First-principles data

Within rev-vdW-DF2, cyclo[C(C(C)(CH3))CHCHC(CH2)CHCH] adsorbate on the (10-11) surface of ruthenium is found to have a shortest C–Ru bond length between adsorbate and surface of 2.13 Å and a maximum C–C bond distance in the adsorbate of 1.51 Å.